When gaseous ReI3⁻ (anion of: rhenium triiodide) is calculated with ωB97M-V//ωB97X-D3(BJ), the ground-state spin multiplicity (2S + 1) is 6.

We ran ωB97M-V//ωB97X-D3(BJ) on gaseous AlH2(AsH3)⁻ (anion of: (arsine)dihydridoaluminium) and found that its ground-state spin multiplicity (2S + 1) is 1.